First-principles data

B1WC gives Cs2BrClF12 (space group R-3, no. 148) (remark: doubtful: it includes the strain energy of another functional's geometry) a mixing enthalpy with respect to R-3 CsClF6 and R-3 CsBrF6 of 0.157 meV atom⁻¹.